DFT results

crystal, space group, theory, energy above hull (E_hull) [meV/atom], cohesive energy [eV per atom], crystal density [g/cm^3], energy of formation including the spin-orbit interaction [eV per atom]
CuCeSrTe₃, "Cmcm, #63", r2SCAN+rVV10, 22, 4.41, 6.00, -1.407